First-principles data

According to r2SCAN on HSE06 geometries, a Si–Si defect pair (SiZr–SiZr) in monoclinic ZrO2 (charge -1, spin 1/2, about C1 symmetry, nucleus: Zr with 7 O at 2.07 to 2.26 Å, 3.37 Å from the atom with the most spin) (remark: not checked against measurements; this charge is never the stable one) has a quadrupole coupling eQVzz/h of ⁹¹Zr of -17.9 MHz.

According to DD-PBE0 on HSE06 geometries, S on O's site in HfZrO4 (Pc) (polar orthorhombic phase, Hf and Zr in alternate (001) planes, charge +1, spin 1/2, on the O site with 2 Hf and 1 Zr at a mean 2.11 Å, about C1 symmetry, nucleus: Zr with 6 O at 2.03 to 2.35 Å and 1 S at 2.50 Å, 2.5 Å from the atom with the most spin) (remark: this charge is never the stable one) has a quadrupole coupling eQVzz/h of ⁹¹Zr of -37.2 MHz and a net spin on the atom (in its Voronoi cell) of -0.006 electrons.